We ran r2SCAN+rVV10 with HSE06 band edges on Cl at an interstitial site (Cl_i) in 2H-MoS2 (P6_3/mmc) and found that its transition level above valence band (+1/-1) is 0.53 eV and its transition level below conduction band (+1/-1) is 0.94 eV.

We ran DD-RSH-CAM on substitutional C on the S site (CS) in cubic ZnS (remark: further charges may be stable) and found that its transition level above valence band (+4/+2) is 0.42 eV, its transition level below conduction band (+4/+2) is 3.67 eV, its transition level above valence band (+2/+1) is 0.81 eV, its transition level below conduction band (+2/+1) is 3.28 eV, its transition level above valence band (+1/0) is 1.07 eV and its transition level below conduction band (+1/0) is 3.01 eV.

We ran DD-RSH-CAM on substitutional C on the O site (CO) in hexagonal Li2O2 (P-62m) (site 4h at 1/3 2/3 0.19) (remark: further charges may be stable) and found that its transition level above valence band (0/-2) is 4.96 eV and its transition level below conduction band (0/-2) is 2.34 eV.

When a Te antisite on the Ge site (TeGe) in rhombohedral MgGeTe2 (R-3m) is calculated with HSE (remark: further charges may be stable), the transition level above valence band (+2/0) is 0.11 eV and the transition level below conduction band (+2/0) is 0.52 eV.